Calculated properties

crystal	symmetry	functional	result	observed
HgNpVI₆	P312	r2SCAN+U+rVV10 shifted to the HSE06 gap	n_⊥c (λ = 589 nm) 2.19; n (E ∥ c, λ = 589 nm) 2.17	-
Rh₂Te₂IBr	Cm	r2SCAN+rVV10 shifted to the HSE06 gap	n(589 nm) nearly ⊥ bc 3.77; principal index of refraction at λ = 589 nm with vibration direction 9° from c 4.65; refractive index n along [010] at λ = 589 nm 4.94	-
KPa(PO₄)₂	P-3	r2SCAN shifted to the HSE06 gap	n_⊥c (λ = 589 nm) 1.67; n (E ∥ c, λ = 589 nm) 1.70	-
Sr₂Cu₂HfSe₅	C2/m	r2SCAN shifted to the HSE06 gap	refractive index at 589 nm for light polarized at 14° to a 2.82; refractive index n along [010] at λ = 589 nm 3.06; principal index of refraction at λ = 589 nm with vibration direction 12° from c 3.35	-
AlSe	C2/m	r2SCAN+rVV10 shifted to the HSE06 gap	refractive index at 589 nm for light polarized at 30° to a 2.61; refractive index n along [010] at λ = 589 nm 2.71; principal index of refraction at λ = 589 nm with vibration direction 46° from c 2.81	-
TlPbTeI	R3m	r2SCAN+rVV10 shifted to the HSE06 gap	n_⊥c (λ = 589 nm) 3.74; n (E ∥ c, λ = 589 nm) 3.98	-
SbAsSe₃	P2₁/m	r2SCAN+rVV10 shifted to the HSE06 gap	refractive index at 589 nm for light polarized at 3° to a 3.87; refractive index n along [010] at λ = 589 nm 4.17; RI at 589 nm (close to the ab-plane normal) 5.14	-
Na2MnSc2S6	C2/m	r2SCAN shifted to the HSE06 gap	RI at 589 nm (close to the ab-plane normal) 2.65; refractive index at 589 nm for light polarized at 7° to a 3.24; refractive index n along [010] at λ = 589 nm 3.37	-
La(SO4)Br	C2/m	r2SCAN shifted to the HSE06 gap	refractive index n along [010] at λ = 589 nm 1.71; principal index of refraction at λ = 589 nm with vibration direction 5° from c 1.80; n(589 nm) nearly ⊥ bc 1.84	-
sodium bismuth sulfide	R-3m	r2SCAN shifted to the HSE06 gap	n_⊥c (λ = 589 nm) 3.32; n (E ∥ c, λ = 589 nm) 3.00	-
KSn₃As₃	Pnma	r2SCAN+rVV10 shifted to the HSE06 gap	RI at 589 nm (along a) 4.08; refractive index n along [010] at λ = 589 nm 5.18; n (E ∥ c, λ = 589 nm) 4.42	-
HoAuO₃	P2₁/m	r2SCAN shifted to the HSE06 gap	refractive index at 589 nm for light polarized at 16° to a 2.18; refractive index n along [010] at λ = 589 nm 2.53; principal index of refraction at λ = 589 nm with vibration direction 17° from c 2.57	-
Li2NiSiO4	Pc	r2SCAN+U shifted to the HSE06 gap	RI at 589 nm (close to the ab-plane normal) 1.69; refractive index n along [010] at λ = 589 nm 1.71; refractive index at 589 nm for light polarized at 5° to a 1.71	-
CoGeTe₃	R-3	r2SCAN+rVV10 shifted to the HSE06 gap	n_⊥c (λ = 589 nm) 5.07; n (E ∥ c, λ = 589 nm) 3.73	-
Gd₄Zr₃O₁₂	P1	r2SCAN shifted to the HSE06 gap	principal index of refraction at λ = 589 nm with vibration direction 58° from c 2.03; refractive index at 589 nm for light polarized at 29° to a 2.07; principal index of refraction at λ = 589 nm with vibration direction 33° from c 2.08	-
C₅H₆AgN₃O₃	P1	r2SCAN+rVV10 shifted to the HSE06 gap	n(589 nm) nearly ⊥ bc 1.62; n(589 nm) at 54° from the b axis 1.92; principal index of refraction at λ = 589 nm with vibration direction 35° from c 2.01	-
Na4Be(NH2)6	Fdd2	r2SCAN shifted to the HSE06 gap	RI at 589 nm (along a) 1.61; refractive index n along [010] at λ = 589 nm 1.60; n (E ∥ c, λ = 589 nm) 1.60	-
C₆H₆N₁₀O₁₀	P2₁/c	r2SCAN+rVV10 shifted to the HSE06 gap	principal index of refraction at λ = 589 nm with vibration direction 17° from c 1.80; refractive index n along [010] at λ = 589 nm 2.12; refractive index at 589 nm for light polarized at 26° to a 2.22	-
Cu2Sc2O5	Pna21	r2SCAN shifted to the HSE06 gap	RI at 589 nm (along a) 2.17; refractive index n along [010] at λ = 589 nm 2.08; n (E ∥ c, λ = 589 nm) 2.15	-
SrCeAgSe₂S	Cmcm	r2SCAN+rVV10 shifted to the HSE06 gap	RI at 589 nm (along a) 2.46; refractive index n along [010] at λ = 589 nm 2.42; n (E ∥ c, λ = 589 nm) 2.41	-
C₃₂H₃₆AsClNO₄Rh	P1	r2SCAN+rVV10 shifted to the HSE06 gap	principal index of refraction at λ = 589 nm with vibration direction 42° from c 1.73; refractive index at 589 nm for light polarized at 34° to a 1.82; n(589 nm) at 45° from the b axis 1.84	-
TlPdCl₆	C2/m	r2SCAN+rVV10 shifted to the HSE06 gap	refractive index n along [010] at λ = 589 nm 2.61; principal index of refraction at λ = 589 nm with vibration direction 52° from c 2.91; refractive index at 589 nm for light polarized at 34° to a 4.85	-
MgGeO3	Pbca	r2SCAN shifted to the HSE06 gap	RI at 589 nm (along a) 1.73; refractive index n along [010] at λ = 589 nm 1.75; n (E ∥ c, λ = 589 nm) 1.74	MgGeO3 (phase not stated): refractive index 1.755 (at 589 nm, middle principal value)
C12H14CdCl4N2	P21/c	r2SCAN+rVV10 shifted to the HSE06 gap	refractive index n along [010] at λ = 589 nm 1.75; RI at 589 nm (close to the ab-plane normal) 1.78; refractive index at 589 nm for light polarized at 10° to a 2.03	-
KNaVO₃	C2/c	r2SCAN+U shifted to the HSE06 gap	RI at 589 nm (along a) 1.74; index of refraction at 589 nm for light polarized perpendicular to the ab-plane 1.87; refractive index n along [010] at λ = 589 nm 1.92	-
NiRhNbO₆	P4₂nm	r2SCAN+U shifted to the HSE06 gap	n_⊥c (λ = 589 nm) 2.60; n (E ∥ c, λ = 589 nm) 3.15	-
KCdPuTe₃	Cmcm	r2SCAN+rVV10 shifted to the HSE06 gap	RI at 589 nm (along a) 3.01; refractive index n along [010] at λ = 589 nm 2.60; n (E ∥ c, λ = 589 nm) 2.92	-
SrZn₂As₂	Pnma	r2SCAN shifted to the HSE06 gap	RI at 589 nm (along a) 4.40; refractive index n along [010] at λ = 589 nm 3.65; n (E ∥ c, λ = 589 nm) 4.29	-
barium ditelluride	Pnma	r2SCAN+rVV10 shifted to the HSE06 gap	RI at 589 nm (along a) 4.51; refractive index n along [010] at λ = 589 nm 3.57; n (E ∥ c, λ = 589 nm) 3.21	-
Li2S2	P42/mnm	r2SCAN shifted to the HSE06 gap	n_⊥c (λ = 589 nm) 2.00; n (E ∥ c, λ = 589 nm) 1.84	-
NaPtNpO6	P-31c	r2SCAN shifted to the HSE06 gap	n_⊥c (λ = 589 nm) 2.65; n (E ∥ c, λ = 589 nm) 2.12	-
SrLaMgTaO₆	Pc	r2SCAN shifted to the HSE06 gap	principal index of refraction at λ = 589 nm with vibration direction 19° from c 2.02; refractive index n along [010] at λ = 589 nm 2.03; refractive index at 589 nm for light polarized at 16° to a 2.04	-